DFT results

Task: estimate the PET-OMat-S (machine-learned potential) result for a neutral In antisite on the Te site (In_Te) (site 2 of 4) in ordered In₀.₈Ga₀.₂Te₀.₈Se₀.₂ (No. 44) (30-atom simulation cell, with respect to the elemental phases).
Answer: formation enthalpy 0.67 eV

Task: estimate the PBEsol result for Cu replacing Ca (Cu_Ca) (site 3 of 3) in breyite (CaSiO₃) (No. 2) (sublattice concentration 1/6).
Answer: substitution energy E_sub 6.82 eV

Task: estimate the r²SCAN result for a neutral Sb antisite on the P site (Sb_P) in Sc₆AsP₂Sb₃ (No. 12) (36-atom simulation cell, with respect to the elemental phases).
Answer: formation enthalpy 1.35 eV

Task: estimate the LDA result for V14PdIr (Pm-3m) (remark: doubtful: the average over energy may be far from the value at the Fermi level itself, and can even change the other way).
Answer: density of states within about 0.4 eV of the Fermi energy 1.208 states/eV per atom

Task: estimate the r2SCAN+SOC result for Ag substituting for Al in NbRu2Al (Fm-3m) (25% Ag).
Answer: density of states within about 0.4 eV of the Fermi energy 0.520 states/eV per atom

Task: estimate the PBEsol result for h-Al₂Ti.
Answer: density of states within about 0.4 eV of the Fermi energy 0.490 states/eV per atom

Task: estimate the HSE06 result for Rh replacing Sn (Rh_Sn) in A15 SnV₃ (x_Rh = 25%).
Answer: density of states within about 0.4 eV of the Fermi energy 0.839 states/eV per atom

Q: What does TASK give for Se replacing Sb (Se_Sb) in Al₆PAs₄Sb (No. 6) (sublattice concentration 1/4)?
A: The calculated largest spacing between adjacent energy levels near the Fermi level is 2.066 eV and the calculated energy separation between the highest filled and lowest empty states is 0.000 eV.

Q: What does PBEsol give for Ga₅Sc₄Ca(1 1 0) (No. 123) (4.8 Å thick film)?
A: The work function is 3.51 eV.

Task: estimate the r²SCAN result for Ta substituting for Sc in thortveitite (Sc2Si2O7) (C2/m) (1 in 6).
Answer: substitution energy E_sub 5.50 eV

Task: estimate the HISS result for ordered Mg₀.₂Hg₀.₈Te(0 1 0) (No. 160) (6.9 Å thick film) (remark: doubtful: the cell's symmetry or starting geometry may have kept it from a lower structure).
Answer: calculated minimum direct energy gap 1.873 eV

Task: estimate the PBEsol result for the (10-10) surface of Bi2SbTe (R-3m) (8.0 Å film) (remark: doubtful).
Answer: density of states within about 0.2 eV of the Fermi energy 0.489 states/eV per atom

Q: What does LDA give for In substituting for Zn in Sr2ZnNSb (P21/m) (1 in 8)?
A: The calculated energy separation between the highest filled and lowest empty states is 0.000 eV.

Q: What does HSE06 give for Ba₂GeO₂Te₂(0 1 0) (No. 11) (12.8 Å thick film)?
A: The calculated E_gap is 2.15 eV.

Task: estimate the PET-OMat-S (machine-learned potential) result for Lu substituting for Sc in RbKSc2S4 (P-6m2) (1 in 8).
Answer: substitution energy E_sub -0.44 eV

Task: estimate the r²SCAN result for a neutral Yb vacancy (V_Yb) in delafossite AgYbO₂ (28-atom simulation cell, with respect to the elemental phases) (remark: doubtful).
Answer: formation enthalpy 10.84 eV

Task: estimate the PBEsol result for the (010) surface of Y2Fe2CSn2 (C2/m) (6.1 Å film).
Answer: work function 4.09 eV

Q: What does PBEsol+DMFT give for La2Ru2SnSi (P4mm)?
A: The calculated E_gap is 0.00 eV.

Task: estimate the r²SCAN result for Bi replacing Si (Bi_Si) in MoCaSiO₅ (No. 15) (sublattice concentration 1/4).
Answer: substitution energy E_sub 7.01 eV

Q: What does PBEsol give for InSbO₃(112̄0) (No. 160) (5.9 Å thick film) (remark: doubtful: the cells may differ in a second way, such as a distortion that only some of them made, so their differences needn't come from the stated change)?
A: The surface energy σ is 0.84 J/m².

Q: What does optPBE-vdW give for FeRu₂HfC (No. 123)?
A: The density of states within about 0.4 eV of the Fermi energy is 0.509 states/eV per atom.

Task: estimate the HSE12s result for Se replacing B (Se_B) in AlB2-type ScB₂ (sublattice concentration 1/16).
Answer: density of states within about 0.4 eV of the Fermi energy 0.208 states/eV per atom

Q: What does PBEsol give for Mo₂TaTi(1 1 0) (No. 63) (10.3 Å thick film)?
A: The surface energy σ is 3.06 J/m².

Task: estimate the r2SCAN+SOC result for Sn replacing Ir (Sn_Ir) in A15 IrMo₃ (sublattice concentration 1/8).
Answer: substitution energy E_sub 0.81 eV

Task: estimate the LDA result for In2Al5GaSe4S4 (Cm).
Answer: harmonic average of the effective mass of holes over crystal directions 0.433 m_0

Task: estimate the PBEsol result for Ag₃CuZr₂Si₄ (No. 21) (remark: doubtful: it relaxed to a cell whose proportions differ from the given one's by over 8%).
Answer: volume per atom 16.0 Å³ per atom

Task: estimate the PBEsol result for Al11RhO18 (Cm) (close pair).
Answer: pair interaction energy (negative = attractive) 0.103 eV

Task: estimate the PBEsol result for a neutral As vacancy (site 3 of 3) in Ga9NAs8 (P31m) (36-atom cell).
Answer: calculated energy separation between the highest filled and lowest empty states 0.000 eV

Q: What does TM give for a neutral Zr vacancy (V_Zr) in Al₈NiZr₂ (No. 123) (33-atom simulation cell, with respect to the elemental phases) (remark: doubtful: it includes the strain energy of another functional's geometry)?
A: The formation enthalpy is 2.33 eV.

Q: What does r²SCAN give for a neutral Au vacancy (V_Au) in CuAuMg₄ (No. 97) (48-atom simulation cell, with respect to the elemental phases)?
A: The formation enthalpy is 2.13 eV.

Q: What does HSE06 give for a neutral Cu antisite on the Ag site (Cu_Ag) in CuAg₃F₈ (No. 166) (24-atom simulation cell)?
A: The calculated energy separation between the highest filled and lowest empty states is 0.000 eV, the total spin magnetic moment of the cell is 0.000 μB and the largest single-site spin moment (m_max) is 1.173 μB.

Task: estimate the r²SCAN result for TaInO₄(0 0 1) (No. 12) (6.6 Å thick film).
Answer: ionization potential (IP) 8.30 eV